Calculated properties

Crystal  Symmetry  Method  Result
KBiF₆  Ia3̄, No. 206  r2SCAN meta-GGA  nearest neighbours (Bi–F) 2.00 Å; nearest neighbours (K–F) 2.66 Å
Ti₃In  Pm3̄m, No. 221  r2SCAN meta-GGA  nearest neighbours (Ti–In) 2.98 Å; nearest neighbours (Ti–Ti) 2.98 Å
Ba₂SmMoO₆  P1̄, No. 2  r2SCAN+U  nearest neighbours (Mo–O) 1.91 Å; nearest neighbours (Sm–O) 2.29 Å; nearest neighbours (Ba–O) 2.79 Å
filled skutterudite NdOs₄Sb₁₂  -  r2SCAN meta-GGA  nearest neighbours (Os–Sb) 2.64 Å; nearest neighbours (Nd–Sb) 3.50 Å
Ni₃PdSi₄  P2₁/m, No. 11  r2SCAN meta-GGA  nearest neighbours (Ni–Si) 2.26 Å; nearest neighbours (Pd–Si) 2.38 Å
CuHgPu2O8  Pm  r2SCAN meta-GGA  nearest neighbours (Pu–O) 1.84 Å; nearest neighbours (Cu–O) 1.88 Å; nearest neighbours (Hg–O) 2.01 Å
Rb₂InTiBr₆  P2₁/c, No. 14  r2SCAN+U+rVV10  nearest neighbours (Ti–Br) 2.59 Å; nearest neighbours (In–Br) 3.13 Å; nearest neighbours (Rb–Br) 3.39 Å
Ba₆RhAgAu₂  R3, No. 146  r2SCAN meta-GGA  nearest neighbours (Ba–Rh) 3.07 Å; nearest neighbours (Ba–Au) 3.28 Å; nearest neighbours (Ba–Ag) 3.41 Å
Ba2ScPuS6  P21/c  r2SCAN+rVV10  nearest neighbours (Sc–S) 2.55 Å; nearest neighbours (Pu–S) 2.58 Å; nearest neighbours (Ba–S) 3.15 Å
Ru₂RhGa₃  P4/mmm, No. 123  r2SCAN meta-GGA  nearest neighbours (Ru–Ga) 2.57 Å; nearest neighbours (Rh–Ga) 2.62 Å
NiCu2Ga8  C2/m  r2SCAN meta-GGA  nearest neighbours (Ni–Ga) 2.40 Å; nearest neighbours (Cu–Ga) 2.52 Å
Sc₄Ni₂IrZn  R3̄m, No. 166  r2SCAN meta-GGA  nearest neighbours (Sc–Ir) 2.73 Å; nearest neighbours (Sc–Ni) 2.74 Å; nearest neighbours (Sc–Zn) 2.80 Å
Rb₂BaCdBi₂  Pmc2₁, No. 26  r2SCAN+rVV10  nearest neighbours (Cd–Bi) 3.07 Å; nearest neighbours (Rb–Bi) 3.53 Å; nearest neighbours (Ba–Bi) 3.54 Å
Y₆ZnSe₂S₃  C2/m, No. 12  r2SCAN meta-GGA  nearest neighbours (Y–S) 2.79 Å; nearest neighbours (Y–Zn) 2.80 Å; nearest neighbours (Y–Se) 2.88 Å
C₁₈H₁₂N₆  P1̄, No. 2  r2SCAN+rVV10  nearest neighbours (C–H) 1.08 Å; nearest neighbours (C–N) 1.33 Å
Tl₃AcPu₂Se₆  C2/m, No. 12  r2SCAN+rVV10  nearest neighbours (Pu–Se) 2.93 Å; nearest neighbours (Ac–Se) 3.08 Å; nearest neighbours (Tl–Se) 3.25 Å
Na₅AgSi₂S₇  C2/c, No. 15  r2SCAN meta-GGA  nearest neighbours (Si–S) 2.11 Å; nearest neighbours (Ag–S) 2.58 Å; nearest neighbours (Na–S) 2.77 Å
La₂Zn₃Ga₅  P4̄m2, No. 115  r2SCAN meta-GGA  nearest neighbours (Zn–Ga) 2.46 Å; nearest neighbours (Zn–Zn) 2.54 Å; nearest neighbours (Ga–Ga) 2.61 Å; nearest neighbours (La–Ga) 3.29 Å
C₂H₃CuO₂  P2₁/m, No. 11  r2SCAN+rVV10  nearest neighbours (H–C) 1.09 Å; nearest neighbours (C–O) 1.26 Å; nearest neighbours (Cu–O) 1.87 Å
LaHfTaN₃  P2₁/m, No. 11  r2SCAN meta-GGA  nearest neighbours (Ta–N) 2.15 Å; nearest neighbours (Hf–N) 2.26 Å; nearest neighbours (La–N) 2.50 Å
YMg₄Pt  Pmma, No. 51  r2SCAN meta-GGA  nearest neighbours (Mg–Pt) 2.65 Å; nearest neighbours (Y–Pt) 2.84 Å
Ba₂Rh₄Sn₃Sb  P4̄m2, No. 115  r2SCAN meta-GGA  nearest neighbours (Rh–Sn) 2.67 Å; nearest neighbours (Rh–Sb) 2.68 Å; nearest neighbours (Ba–Rh) 3.50 Å
Zr₄Ir₂In₅  P2/m, No. 10  r2SCAN meta-GGA  nearest neighbours (Zr–Ir) 2.69 Å; nearest neighbours (Ir–In) 2.85 Å; nearest neighbours (In–In) 2.97 Å
Pd₈CuGe₂  Immm, No. 71  r2SCAN meta-GGA  nearest neighbours (Pd–Ge) 2.58 Å; nearest neighbours (Pd–Cu) 2.61 Å
Ba₃H₅Br  Cmcm, No. 63  r2SCAN meta-GGA  nearest neighbours (Ba–H) 2.60 Å; nearest neighbours (Ba–Br) 3.44 Å
Hf₂TiNi₂Pd₂As₄  Pm, No. 6  r2SCAN meta-GGA  nearest neighbours (Ni–As) 2.39 Å; nearest neighbours (Pd–As) 2.45 Å; nearest neighbours (Ti–As) 2.51 Å; nearest neighbours (Hf–As) 2.70 Å
C₆H₃Cl₂OTl  P2₁/c, No. 14  r2SCAN+rVV10  nearest neighbours (H–C) 1.08 Å; nearest neighbours (C–O) 1.32 Å; nearest neighbours (C–C) 1.38 Å; nearest neighbours (C–Cl) 1.74 Å; nearest neighbours (Tl–O) 2.53 Å
Mg₉InGa₂  P4/mmm, No. 123  r2SCAN meta-GGA  nearest neighbours (Mg–Ga) 3.04 Å; nearest neighbours (Mg–Mg) 3.05 Å; nearest neighbours (Mg–In) 3.08 Å
NiPt₆Zn₅  Immm, No. 71  r2SCAN meta-GGA  nearest neighbours (Pt–Zn) 2.61 Å; nearest neighbours (Ni–Pt) 2.65 Å
NaAgBiCl₆  C2/c, No. 15  r2SCAN+rVV10  nearest neighbours (Ag–Cl) 2.44 Å; nearest neighbours (Bi–Cl) 2.65 Å; nearest neighbours (Na–Cl) 2.73 Å
Mg8Sn4Bi  Pm-3m  r2SCAN meta-GGA  nearest neighbours (Mg–Sn) 2.94 Å; nearest neighbours (Mg–Bi) 3.10 Å
Li2ZnI3Br  Pmn21  r2SCAN+rVV10  nearest neighbours (Zn–Br) 2.44 Å; nearest neighbours (Li–Br) 2.51 Å; nearest neighbours (Zn–I) 2.61 Å